According to EV93, MgZrIrIn in F-43m has a mean electronic relative permittivity of 19.98, a long-wavelength refractive index (mean over directions) of 4.470 and a birefringence (extraordinary less ordinary index) of 0.000.
According to r²SCAN+D3(BJ)-ATM, Cd1 S5 Se3 Zn7 in P3m1 has a mean electronic relative permittivity of 5.799 and a long-wavelength refractive index (mean over directions) of 2.408.
According to DFT (r2SCAN), Ba1 I6 K2 Sr1 in C2/m has a mean electronic relative permittivity of 3.133 and a long-wavelength refractive index (mean over directions) of 1.770.
At the DFT (r2SCAN) level, Li4TiSnO6 in C2/m shows a mean electronic relative permittivity of 3.935 and a long-wavelength refractive index (mean over directions) of 1.984.
At the DFT (r2SCAN) level, Ag1 S1 Se1 Y1 in Cmm2 (+1.5% uniaxial strain along [010]) (remark: doubtful) shows a mean electronic relative permittivity of 7.462 and a long-wavelength refractive index (mean over directions) of 2.732.
At the DFT-PBEsol level, TiSiO4 in Cmmm (remark: doubtful) shows a mean electronic relative permittivity of 5.714, a mean lattice thermal conductivity at 300 K of 23.89 W/(m K), a mean lattice thermal conductivity at 300 K with a single isotope of each element of 24.08 W/(m K) and a long-wavelength refractive index (mean over directions) of 2.390.
According to SOGGA11, K2 O3 Pd1 in C2/m (remark: doubtful) has a mean electronic relative permittivity of 5.996 and a long-wavelength refractive index (mean over directions) of 2.449.
At the AK13 level, NaCdP in P4/nmm shows a mean electronic relative permittivity of 6.321, a long-wavelength refractive index (mean over directions) of 2.514 and a birefringence (extraordinary less ordinary index) of -0.526.
At the DFT-PBEsol level, Cs3La2ScS6 in Cm shows a mean electronic relative permittivity of 5.337 and a long-wavelength refractive index (mean over directions) of 2.310.
At the SG4 level, K1 Te1 in Pbam (on the lattice of RbTe) (remark: doubtful) shows a mean electronic relative permittivity of 6.954 and a long-wavelength refractive index (mean over directions) of 2.637.
At the DFT-PBEsol level, Br3 Cl2 Nb1 Rb2 Se1 in Fmm2 (remark: doubtful) shows a mean electronic relative permittivity of 4.188 and a long-wavelength refractive index (mean over directions) of 2.047.
At the r²SCAN+D4 level, Mg2Te3O in P21 shows a mean electronic relative permittivity of 7.778 and a long-wavelength refractive index (mean over directions) of 2.789.
At the r²SCAN+D4 level, As1 B1 Ca3 O3 in P63/mmc shows a mean electronic relative permittivity of 4.746, a long-wavelength refractive index (mean over directions) of 2.179 and a birefringence (extraordinary less ordinary index) of -0.124.
According to AK13, Ca4 Po3 Te1 in Pm-3m (+2.4% biaxial strain in the (001) plane) has a mean electronic relative permittivity of 5.888 and a long-wavelength refractive index (mean over directions) of 2.426.
At the DFT-PBEsol level, Al2 Ca1 S4 in Cccm shows a mean electronic relative permittivity of 5.226 and a long-wavelength refractive index (mean over directions) of 2.286.
According to SG4, Cl6 Hf1 Rb2 in R-3 has a mean electronic relative permittivity of 2.951, a long-wavelength refractive index (mean over directions) of 1.718 and a birefringence (extraordinary less ordinary index) of 0.000.
At the DFT-PBEsol level, Br6 Cs1 Rb1 Sn2 in R32 (remark: doubtful) shows a mean electronic relative permittivity of 6.476 and a long-wavelength refractive index (mean over directions) of 2.545.
According to r²SCAN+D4, SrCaBiSbO6 in R3 has a mean electronic relative permittivity of 4.553, a long-wavelength refractive index (mean over directions) of 2.134 and a birefringence (extraordinary less ordinary index) of -0.094.
At the DFT-PBEsol level, I2 Pb1 S2 Sn2 in C2/m (remark: doubtful) shows a mean electronic relative permittivity of 9.891 and a long-wavelength refractive index (mean over directions) of 3.145.
At the DFT-PBEsol level, In2 Na2 Se1 Te3 in C2 (remark: doubtful) shows a mean electronic relative permittivity of 6.267 and a long-wavelength refractive index (mean over directions) of 2.503.
At the r²SCAN+D3(BJ) level, OII-HfO2 shows a mean electronic relative permittivity of 5.317 and a long-wavelength refractive index (mean over directions) of 2.306. In experiments on HfO2 (phase not stated), the electronic permittivity is 4 (refractive index squared) and the refractive index is 1.95 (infrared).
At the r²SCAN+D3(BJ) level, Be1 Cd1 S4 Zn2 in P3m1 (+4.5% shear strain between [1-100] and [0001]) shows a mean electronic relative permittivity of 5.337 and a long-wavelength refractive index (mean over directions) of 2.310.
At the DFT-PBEsol level, Ag2 Cl6 Pb1 Sn1 in R3 shows a mean electronic relative permittivity of 4.697, a long-wavelength refractive index (mean over directions) of 2.167 and a birefringence (extraordinary less ordinary index) of -0.058.
According to AK13, Ba4 Hf3 O12 Sn1 in P4/mmm has a mean electronic relative permittivity of 4.165, a long-wavelength refractive index (mean over directions) of 2.041 and a birefringence (extraordinary less ordinary index) of 0.005.